Au1 La4 Ni3 (Pmm2)
functional: r²SCAN
optical absorption per unit volume of a small spherical particle in water between 400 and 700 nm: 17 μm²/μm³
optical absorption per unit volume of a small spherical particle in water between 700 and 1350 nm: 6.0 μm²/μm³

Al7 Ca1 (Fm-3m)
functional: r²SCAN
mean Bader basin volume V_Bader of Ca: 12.2 Å3
mean Bader basin volume V_Bader of Al: 18.7 Å3

Ca2 Ga1 Rh5 Si2 (P4/mbm)
functional: r²SCAN
distance between the nearest rhodium and silicon atoms: 2.37 angstrom
distance between the nearest rhodium and gallium atoms: 2.69 angstrom
distance between the nearest calcium and silicon atoms: 2.80 angstrom

C12H38B4N2O6 (P-1)
functional: r2SCAN+rVV10 shifted to the HSE06 gap
n (λ = 589 nm, E at 46° to b): 1.55
589 nm refractive index along an indicatrix axis inclined at 29° to a: 1.57
n(589 nm) at 25° from c: 1.59